Calculated properties

When F_O-Ti_Mg in MgO (charge +1, spin 1, about C4v symmetry, nucleus: O with 6 Mg at 2.09 to 2.11 Å, 4.69 Å from the atom with the most spin, mean of 4 alike) is calculated with r2SCAN on HSE06 geometries (remark: in a test radical the isotropic part was over 25% off the all-electron value), the isotropic part of the ¹⁷O hyperfine tensor is -0.35 MHz and the ¹⁷O dipolar hyperfine coupling T (A∥ = a_iso + 2T) is -0.13 MHz. We ran HSE06 on r2SCAN geometries on Si3Ge (P-4m2) with Mn on 6.25% of the Ge sites (7.5×10²⁰ cm⁻³) (ordered alloy, periodic array of neutral dopants, at the undoped r2SCAN lattice, no spin-orbit coupling) (remark: not checked against measurements; its carriers are neither clearly free nor bound; the valence band edge is ill-defined) and found that its band center of the minority-spin Mn d impurity band in the conduction band relative to E_VBM is 2.35 eV, its lower edge of the minority-spin Mn d resonance in the conduction band relative to the valence band maximum is 1.67 eV, its top of the minority-spin Mn d level in the conduction band above the valence band edge is 3.23 eV, its filling fraction of the minority-spin Mn d level resonant with the conduction band is 0.0 % and its share on Mn of the minority-spin Mn d level in the conduction band is 36 %. When the band of the C-H stretch of CH3 bonded to N (mixed with the antisymmetric C-H stretch of CH3 bonded to N; the higher in wavenumber of 2 such; one mode per cell) at the reacting site after the step La-O-H* + Hf(NMe2)4 → La-O-Hf(NMe2)3* + HNMe2 (earlier: LaCp3 binds at O-H and loses Cp as CpH, then H2O replaces the grafted group's Cp with OH, releasing CpH (twice)) on α-cristobalite SiO2(101) with 4.9 single silanols per nm² (1.6 nm² cell) is calculated with GGA-PBEsol (remark: not checked against measurements; another conformer than in r2SCAN+rVV10; other bonds also changed, which the equation doesn't show; the product may have lower forms), the out-of-plane IR intensity per cell is 20 km/mol. When In migration by the interstitial mechanism in Ti2AlN (P63/mmc) is calculated with r²SCAN, the μ(In) at the transition state is 0 Bohr magnetons, the saddle-point relaxation volume is 19.1 Å3, the minimum In-Al distance at the transition state is 2.41 Å and the minimum In-Ti distance at the transition state is 2.76 Å.